silanol-terminated SiO2(101) in the α-cristobalite structure, αOH = 4.9 OH/nm² (single silanols only), reaction O-GeMe3* + O3 → O-GeMe2(OOOMe)* (oxidant's insertion; following O-H* + GeMe4 → O-GeMe3* + CH4; the grafted Ge is bonded to one O of the surface), periodic surface cell, 1.63 nm² / transition-state theory on r2SCAN+rVV10 (remark: not checked against measurements; one determinant describes ozone poorly) / log10(rate/s⁻¹) per free site from the gas at 1 Torr, 100 °C: -6.8 / log10(rate/s⁻¹) per free site from the gas at 1 Torr, 200 °C: -5.0 / log10(rate/s⁻¹) per free site from the gas at 1 Torr, 300 °C: -3.8 / log10(rate/s⁻¹) per free site from the gas at 1 Torr, 400 °C: -2.9 / common logarithm of the rate constant in s⁻¹ for the adsorbed reactant to cross the barrier at 100 °C: -0.2 / common logarithm of the rate constant in s⁻¹ for the adsorbed reactant to cross the barrier at 200 °C: 2.2